Calculated properties

Crystal  Symmetry  Case  experiment  Functional  Remark  Result
SiTe  R-3m  sheet, 3 layers  -  DFT-LDA  doubtful  workfunction 4.1 eV
Te(010) slab  P2_12_12_1, #19  8.5 Å thick layer  Te (P3121): ionisation energy = 4.9 eV (photoemission threshold)  hybrid DFT (HSE06)  -  VBM depth below vacuum 4.9 eV
Sc4CNO2(100) slab  I4/mmm, #139  4.5 Å thick layer  -  HISS  doubtful  average DOS within approximately ±0.2 eV of the Fermi level 0.374 states/eV per atom
AgAl(100) slab  P4/mmm, #123  10.0 Å thick layer  -  hybrid DFT (HSE06)  doubtful: it includes the strain energy of another functional's geometry  surface formation energy 0.9 J/m^2
CaY2AlO  P4/mmm, #123  neutral calcium vacancy, 30-site supercell  -  DFT (PBEsol)  -  average DOS within approximately ±0.4 eV of the Fermi level 0.394 states/eV per atom
Ca2AuZn2As3  P63/mmc  Sb substituting for As (3-fold site), 1 in 18  -  DFT (r2SCAN)  -  unit-cell edge length a 4.314 Å; unit-cell parameter c 21.88 Å; average distance from the dopant site to its 3 nearest neighbors 2.592 Å; lattice volume change on a per-atom basis 1.132 %
Ba2AuCu  Amm2, #38  -  -  DFT (PBEsol)  -  average DOS within approximately ±0.4 eV of the Fermi level 0.718 states/eV per atom
CsCNSe(010) slab  Pnma, #62  15.9 Å thick layer  -  DFT (PBEsol)  -  electron affinity 1.5 eV